Computed values

Compound  Case  Functional  Remark  Coverage-averaged adsorption energy at 12.2/nm², per adsorbate, negative when stable [eV]
CH₃ overlayer on Al-terminated D023-ZrAl₃(110)  simulation cell of 1.47 nm² in the surface plane  r2SCAN+rVV10//rev-vdW-DF2  not checked against measurements; the surface itself rearranges; at best metastable in rev-vdW-DF2; may be far too high, as forms that rebuild the surface were set aside  -1.42